* Bi2ThO4Cl2 (I4/mmm), wavelength: 248, thickness: 2000, diameter: 80, bias: 5, gap: HSE06, bands: semilocal: a photodiode's simulation (drift-diffusion, with HSE06's gap and AMSET on r2SCAN's bands) photodiode bandwidth 1.31 GHz, quantum efficiency at 248 nm 100 %, bandwidth-efficiency product 1.31 GHz, saturation current density 515.2 A/cm²
* In2Al3BiSb4 (R3m), wavelength: 980, thickness: 1000, diameter: 20, bias: 1, gap: HSE06, bands: hse06, electron mobility: 3200, hole mobility: 50: a photodiode's simulation (drift-diffusion from r2SCAN and HSE06, with an input set by hand) (remark: with an input set by hand) photodiode bandwidth 9.72 GHz, quantum efficiency at 980 nm 86 %, bandwidth-efficiency product 8.38 GHz, saturation current density 1086.2 A/cm²
* BaGe2PN5 (P212121): a photodiode's simulation (drift-diffusion, with HSE06's gap and AMSET on r2SCAN's bands) photodiode bandwidth 1.67 GHz, bandwidth-efficiency product 1.67 GHz, saturation current density 154.7 A/cm², quantum efficiency at 248 nm 100 %
* BiS2 (C2/m), wavelength: 530, thickness: 500, diameter: 5, bias: 0, gap: HSE06, bands: semilocal: a photodiode's simulation (drift-diffusion, with HSE06's gap and AMSET on r2SCAN's bands) photodiode bandwidth 11.31 GHz, quantum efficiency at 530 nm 100 %, bandwidth-efficiency product 11.25 GHz, saturation current density 4666.3 A/cm²
* Al32O47 (P1), wavelength: 193, thickness: 2000, diameter: 50, bias: 3, gap: HSE06, bands: semilocal: a photodiode's simulation (drift-diffusion, with HSE06's gap and AMSET on r2SCAN's bands) photodiode bandwidth 9.25 GHz, quantum efficiency at 193 nm 100 %, bandwidth-efficiency product 9.25 GHz, saturation current density 748.1 A/cm²
* β-NaFeO2-type magnesium tin nitride, wavelength: 470, thickness: 500, diameter: 20, bias: 1.2, gap: HSE06, bands: semilocal: a photodiode's simulation (drift-diffusion, with HSE06's gap and AMSET on r2SCAN's bands) photodiode bandwidth 38.31 GHz, quantum efficiency at 470 nm 93 %, bandwidth-efficiency product 35.71 GHz, saturation current density 8533.5 A/cm²
* SnMgCaO4 (P21/c), wavelength: 193, thickness: 2000, diameter: 80, bias: 5, gap: HSE06, bands: semilocal: a photodiode's simulation (drift-diffusion, with HSE06's gap and AMSET on r2SCAN's bands) photodiode bandwidth 6.42 GHz, quantum efficiency at 193 nm 100 %, bandwidth-efficiency product 6.42 GHz, saturation current density 643.8 A/cm²
* tritin tetroxide (Sn3O4) (P21/c): a photodiode's simulation (drift-diffusion, with HSE06's gap and AMSET on r2SCAN's bands) photodiode bandwidth 2.84 GHz, bandwidth-efficiency product 2.84 GHz, saturation current density 151.9 A/cm², quantum efficiency at 355 nm 100 %